Calculated properties

## Ti on Si's site near the interface of Si4O5N2 on Si(001), 3.1 Å into the Si from interface 1
r2SCAN results
remark: one site in one model
Et − Ev (0/-1), Si: 0.76 eV